Simulation summary

AM05+U predicts that Pt substituting for Rh in MnRh2S4 (I41/amd) (1 in 8) has a calculated largest energy gap near the Fermi level of 0.347 eV and a calculated HOMO-LUMO energy gap ΔEHL of 0.000 eV. DFT (LDA) predicts that In substituting for Ni in NiSi2 (Fm-3m) (1 in 16) (remark: doubtful) has an electronic DOS in a window of about ±0.4 eV centered on the Fermi energy of 0.359 states/eV per atom. optB88-vdW predicts that Nb₂WCN₂ (P6̄m2, No. 187) has an electronic DOS in a window of about ±0.4 eV centered on the Fermi energy of 0.255 states/eV per atom. hybrid DFT (HSE06) gives a titanium atom occupying a gallium lattice site (TiGa) in Ga₂Te₃ (I4₁md, No. 109) (1 of 12 replaced) a total spin moment per cell of 1 μ_B and a largest on-site spin moment of 0.971 μ_B. r2SCAN+SOC predicts that a silicon atom occupying a carbon lattice site (Si_{C}) (next to 3 Hf and 3 Ta) in V₂HfTa₂C₅ (R3m, No. 160) (1 of 20 replaced) has an electronic DOS in a window of about ±0.4 eV centered on the Fermi energy of 0.342 states/eV per atom. hybrid DFT (HSE06) predicts that a copper atom occupying a platinum lattice site (CuPt) (13-fold site) in Pt₂PdGe (Fmmm, No. 69) (1 of 16 replaced) (remark: doubtful: it includes the strain energy of another functional's geometry) has a substitutional energy of 0.28 eV. hybrid DFT (HSE06) gives Pb₄SnSeTe₄ (R3̄m, No. 166) a calculated Eg (direct) of 0.861 eV. r2SCAN+SOC gives Sr2ZnPBi (P21/m) a calculated Eg (direct) of 0.561 eV. rVV10 predicts that a neutral cadmium antisite on the tellurium site (CdTe) (next to 2 Cd and 4 Pb) in PbCdSTe (Pmm2, No. 25) (32-atom cell, μi = μi(pure element)) has a formation enthalpy of 0.96 eV. r2SCAN+D3(BJ) gives Al2Si2O7 (C2/m) (remark: doubtful) a harmonic mean of the directional hole effective masses of 1.946 mₑ. DFT (LDA) gives ordered Cd₀.₅Zn₀.₅Se₀.₇₅Te₀.₂₅ (C2, No. 5) (remark: doubtful: it includes the strain energy of another functional's geometry) a formation energy of -0.53 eV atom⁻¹. DFT (PBEsol) predicts that Ta substituting for Nb in NbRu2Pt (P4/mmm) (1 in 8) has a substitutional energy of -0.22 eV. hybrid DFT (HSE06) gives a neutral Na vacancy (site 2 of 2) in Na2LiScCl6 (R3) (40-atom cell) a total spin moment per cell of 1 μ_B and a largest on-site spin moment of 0.091 μ_B. DFT (PBEsol) gives a gold atom occupying a gallium lattice site (AuGa) (4-fold site) in Sr₂ZnGa₃Al₄ (P4̄m2, No. 115) (1 of 12 replaced) a substitutional energy of -0.73 eV. r2SCAN+rVV10 gives ScCoTiSi₂ (C2/m, No. 12) an electronic DOS in a window of about ±0.4 eV centered on the Fermi energy of 0.583 states/eV per atom. BLYP gives the (010) surface of CaCuIn2 (Cmcm) (10.6 Å film) (remark: doubtful: it includes the strain energy of another functional's geometry) a surface energy σ of 0.35 J m-2. DFT (r2SCAN) predicts that Pt2TeSe (P-6m2) has a density of 12.18 g/cm^3, an average nearest-neighbor distance of 2.745 Å, a mean Te–neighbor distance (6 nearest neighbors) of 2.758 Å and a mean Se–neighbor distance (6 nearest neighbors) of 2.741 Å. DFT (r2SCAN) predicts that a sheet of PtSe4 has a unit-cell parameter a of 4.994 Å, a unit-cell parameter b of 6.984 Å and a thickness between the outermost atoms of 3.814 Å. r2SCAN+rVV10 predicts that a hafnium atom occupying a copper lattice site (HfCu) in CuSiO₃ (P2₁/m, No. 11) (1 of 6 replaced) (remark: not the ground state) has a total spin moment per cell of 3 μ_B and a largest on-site spin moment of 0.561 μ_B. hybrid DFT (HSE06) predicts that a zirconium atom occupying a tin lattice site (ZrSn) in RaB₂SnO₆ (R3̄, No. 148) (1 of 7 replaced) has a calculated largest energy gap near the Fermi level of 5.576 eV and a calculated HOMO-LUMO energy gap ΔEHL of 5.576 eV. DFT (PBEsol) gives a neutral Sb vacancy in Ti2FeCoSb2 (I-42d) (24-atom cell) an electronic DOS in a window of about ±0.4 eV centered on the Fermi energy of 0.605 states/eV per atom, a spin polarization near EF of 8.42 %, a total spin moment per cell of 1.092 μ_B and a largest on-site spin moment of 1.267 μ_B. r2SCAN+D3(BJ) predicts that a sulfur atom occupying a tellurium lattice site (STe) (site 3 of 3) in HfPt₂Se₃Te₃ (Cm, No. 8) (1 of 12 replaced) has a unit-cell parameter a of 19.14 Å, a unit-cell parameter b of 3.835 Å, a c lattice constant of 6.165 Å, an average distance from the dopant site to its 3 nearest neighbors of 2.414 Å and a relative variation of the volume per atom of -1.021 %. SevenNet-0 (machine-learned potential) gives the (110) surface plane of Zn₂CdS₃ (Cmc2₁, No. 36) (17.5-Å-thick slab) a surface energy σ of 0.39 J m-2. DFT (PBEsol) predicts that a neutral gallium antisite on the nickel site (GaNi) in Ca₃Ni₂Ga₃ (P1̄, No. 2) (32-atom simulation cell) has an electronic DOS in a window of about ±0.4 eV centered on the Fermi energy of 0.527 states/eV per atom.